crystal; symmetry; method; remark; heat of formation [eV atom⁻¹]
BiTaO4 (bismuth tantalate); Cm; r2SCAN+D3(BJ)-ATM; -; -2.35
Sr2Mg2PdPtSi4; C222; r2SCAN; -; -0.63
CaAu4Ag2; I4/mmm; PBEsol; -; -0.33
YScGe2O7; C2; LDA; doubtful: it includes the strain energy of another functional's geometry; -2.89
YRhTe; F-43m; PBEsol; -; -1.12
SrV2O6; C2/m; GAM; -; -2.24
LaNi5Al2; I4/mmm; HSE06; -; -0.42
Au2ZnGeTe4; I-4; BEEF-vdW; -; -0.13
TiZrGe; Ima2; PBEsol; -; -0.68
Y2Se2Te; P-3m1; HSE06; -; -1.93
ZrTaN2; P-3m1; r2SCAN; -; -1.30
CoGe2I6; C2/m; r2SCAN+rVV10; -; -0.55
MgRh2AgB; P4/mmm; HSE06; -; -0.36
ZrSn2SSe5; P3m1; r2SCAN; doubtful: it includes the strain energy of another functional's geometry; -0.84
CaMg2S3; P-3m1; PBEsol; -; -1.72
WVC2; Pmm2; HSE06; -; -0.13
MgIn2ZnF6; Fm-3m; vdW-DF2; -; -2.73
Al5N2P2As; R3m; PBEsol; -; -0.55
Na2TeBr4I2; C2/m; SCAN; doubtful: it includes the strain energy of another functional's geometry; -1.06
Ba2Pd3P; Pmm2; r2SCAN; -; -0.79
Ir2B; P63/mmc; r2SCAN; -; -0.15
TiVW; P3m1; RPA@r2SCAN; -; 0.00
InGa4N3As2; R3m; PET-OMAD-S (machine-learned potential); -; -0.13
Ir2InPb; P4/mmm; MS-PBEl; -; 0.34
Ca2InNi2; Immm; vdW-DF-cx; -; -0.29
Ni6In2C; Fm-3m; PET-OMat-S (machine-learned potential); -; -0.13
TaWV2S8; P3m1; r2SCAN+D3(BJ); -; -1.11
Ga5NAs4; Imm2; optB86b-vdW; doubtful: it includes the strain energy of another functional's geometry; -0.25
HfNb2Se6; P-31m; LDA; -; -1.03
Hf6Mo3TlIn2; Cmmm; HSE06; -; -0.23
RbAlSi; P-6m2; MS2; -; -0.05
Pb3HgSeTe3; Amm2; r2SCAN; -; -0.42